First-principles data

According to r²SCAN, monoclinic Ga2PAs (P21/m) has a conduction-band effective mass of 0.21 m0.
At the r²SCAN level, monoclinic Zn2Cr3O8 (100) (C2/m) (9.5 Å slab) shows a specific surface energy of 0.57 J/m^2.
At the vdW-DF-cx level, orthorhombic Ba2GaSe (001) (Cmcm) (6.8 Å slab) (remark: doubtful: it includes the strain energy of another functional's geometry) shows a specific surface energy of 0.79 J/m^2.
According to HISS, tetragonal Cs2GeCl5Br (100) (I4mm) (3.7 Å slab) has a theoretical energy band gap of 4.19 eV.
At the HSE12 level, hexagonal Sc6PtTe2 (10-10) (P-62m) (6.7 Å slab) shows a theoretical energy band gap of 0.00 eV.
At the GGA-PBEsol level, tetragonal RaMnSbF (100) (P4/nmm) (9.0 Å slab) (remark: not the ground state) shows a specific surface energy of 0.48 J/m^2.
According to r²SCAN, a neutral interstitial nitrogen atom in tetragonal TiTaAl4 (I-4m2) (supercell of 24 atoms) has a DOS within ~0.4 eV of E_F of 0.476 states/eV per atom.
At the HSE06+D3 level, a 2D form of monoclinic antimony trisulfide (P21/c) (2L) shows a cleavage energy of 0.25 J/m^2.
At the optPBE-vdW level, bismuth at the silicon position (site 2 of 4) in monoclinic SnSi4 (C2/c) (1 out of 24) (remark: doubtful) shows a substitution energy of 1.17 eV.
At the DFT-LDA level, rhombohedral Hf3ZrSe8 (R-3m) (remark: doubtful: it includes the strain energy of another functional's geometry) shows a ZrSe2–HfSe2 mixing energy (R-3m endmembers as reference) of 0.239 meV per atom.
At the HSE level, monoclinic Ge5Si (001) (P21/m) (9.7 Å film with H-terminated surfaces) shows a theoretical energy band gap of 1.29 eV.
At the AK13 level, Li2SOH2 (Pmn21) shows an average high-frequency dielectric constant of 2.492 and a direction-averaged n(0) of 1.579.
At the HSE level, tetragonal IrRhNi2 (100) (I-4m2) (5.4 Å slab) (remark: doubtful: it includes the strain energy of another functional's geometry) shows a specific surface energy of 2.72 J/m^2.
At the r²SCAN level, Hf4Zr2C3O2 (C2) shows a bulk modulus B_0 of 202 GPa.
At the r2SCAN+rVV10 level, cubic cesium sodium iron chloride (110) (14.5 Å slab) shows an IP of 6.65 eV.
According to r2SCAN+SOC, hexagonal yttrium fluoroselenide (11-20) (P63/mmc) (7.9 Å slab) has an IP of 5.67 eV.